| compound | space group | case | theory | donor ionization energy ΔE$_{D}$ from the conduction band edge [eV] | acceptor ionization energy [eV] | deepest defect level measured from the nearest band edge [eV] |
|---|---|---|---|---|---|---|
| rhombohedral BiAlO$_{3}$ | R3c, No. 161 | Na interstitial (Na$_{i}$) | r2SCAN, against HSE06's band edges | 0.33 | 3.81 | 0.33 |
| Bi$_{3}$ScO$_{6}$ | R-3, No. 148 | Ag interstitial (Ag$_{i}$) | r2SCAN, against HSE06's band edges | 0.92 | 2.55 | 0.92 |